InGaZnO4 in P2/m, Si on Ga's site next to interstitial F, Ga and Zn ordered in rows, charge +1, spin 1/2, about C1 symmetry, nucleus: F with 1 Ga at 1.84 Å and 1 Zn at 1.95 Å, part of the defect, 2.29 Å from the atom with the most spin | PBEsol on HSE06 geometries (remark: a lower, rearranged state exists) | net spin on the atom (in its Voronoi cell): 0.043 electrons
α-cristobalite SiO2(101) surface with 4.9 single silanol groups per nm², Al atom (bonded to 3 H and N, and to O of the surface) of intact adsorbed AlH3(NEtMe2), coverage 0.61 × 10¹⁴ cm⁻² | HSE06 ΔSCF on r²SCAN+rVV10 geometries (remark: not checked against measurements) | core-level Al 2p3/2 binding-energy shift (relative to Al bonded to 3 H and N in gaseous AlH3(NEtMe2)): 0.15 eV